Calculated properties

DD-PBE0 on HSE06 geometries gives a defect pair of a Ga-on-As antisite defect and Ga-site B in zinc-blende GaAs (space group F-43m, cubic) (charge state -1, total spin 1/2, point group approx. Cs) a sum of As atomic spin populations of 0.41 electrons, a sum of B atomic spin populations of 0.00 electrons and a sum of Ga atomic spin populations of 0.59 electrons.
r2SCAN on HSE06 geometries predicts that As on Si's site next to Sn on Si's site in alpha-quartz SiO2 (space group P3221) (charge 0, spin 1/2, about C1 symmetry) (remark: this charge is never the stable one) has a sum of As atomic spin populations of 0.42 electrons, a sum of O atomic spin populations of 0.56 electrons, a sum of Si atomic spin populations of 0.02 electrons and a sum of Sn atomic spin populations of 0.00 electrons.